Co(CH3N(CH2)CH2CH2N(CH3)CH3) on the Co/Si-terminated CoSi2(110) surface by r2SCAN+rVV10//rev-vdW-DF2 (remark: the same calculation in rev-vdW-DF2 missed its lab check) → reaction energy to form it from solid cobalt and gaseous CH4, NH3 and H2 4.35 eV
gaseous ScH3, name: scandium trihydride by G0W0@ωB97X-D3(BJ)//ωB97X-D3(BJ) (remark: not checked against measurements) → negative of the energy of occupied level 1 relative to vacuum, counted from the highest, degenerate levels grouped 10.2 eV, negative of the energy of occupied level 2 relative to vacuum, counted from the highest, degenerate levels grouped 11.3 eV, negative of the energy of occupied level 3 relative to vacuum, counted from the highest, degenerate levels grouped 39.7 eV
GaN(0001) having three Ga–NH2 and one Ga–NH3 per four top-layer Ga atoms, with 5.7 Ga–NH2 per nm² then converted to Ga–Br, reaction NH2(surface) + HBr(g) → Br(surface) + NH3(g), surface unit cell of 1.05 nm² by HSE06//r2SCAN+rVV10 (remark: not checked against measurements; a rebuilt layer, which a real surface needn't reach; the polar slab has an unscreened field) → average reaction energy from zero to this coverage -0.97 eV, mean ΔE_rxn from 2.9 nm⁻² up to this coverage -0.74 eV
antipolar orthorhombic Pbca HfO2 with cation fractions of 6.25% barium and 12.5% tantalum, fully relaxed, single Hf26Ta4Ba2O64 SQS by r2SCAN (remark: not checked against measurements) → min(a_pc, b_pc, c_pc) 5.042 angstrom, intermediate axis length of the pseudocubic unit cell 5.100 angstrom, longest pseudocubic lattice constant 5.265 angstrom